Simulation summary

Crystal & System & Functional & Remark & Isotropic ¹⁷O hyperfine coupling a [MHz] & Axial ¹⁷O hyperfine coupling b (A∥ = a + 2b) [MHz] & Quadrupole coupling eQVzz/h of ¹⁷O [MHz] & Net spin on the atom (in its Voronoi cell) [electrons] \\
\hline
α-quartz silica & complex of a carbon atom occupying an oxygen lattice site and the copper interstitial, charge 0, spin 1/2, about C1 symmetry, nucleus: O with 2 Si at 1.61 to 1.63 Å, 2.79 Å from the atom with the most spin & DD-PBE0 on HSE06 geometries & - & -4.28 & -3.10 & -5.28 & 0.018 \\
m-hafnium oxide & complex of a silicon atom occupying a hafnium lattice site and an oxygen self-interstitial, charge -1, spin 1/2, about C1 symmetry, nucleus: O with 3 Hf at 2.00 to 2.14 Å and 1 O at 2.26 Å, 3.64 Å from the atom with the most spin & PBEsol on HSE06 geometries & this charge is never the stable one & -5.71 & -8.92 & 1.99 & 0.053 \\